First-principles data

formula  system  functional  remark  transition-state energy relative to the isolated neutral passivated site and gas-phase HCl [eV]
a Si dangling bond (backed by two Ge and one O) near the interface of HfO2/SiO2 on Si0.75Ge0.25(001) strained to Si  0.4 Å into the Si0.75Ge0.25 from interface 4, the lower (001) face of Si0.75Ge0.25 against SiO2, total charge 0, reaction: among the atoms of Si-H + HCl, a step that breaks Si-H, O-H and Hf-Cl and forms Si-Cl and H-H  r²SCAN+rVV10  one path at one site in one model; a more direct path may be much lower; not checked against measurements  0.12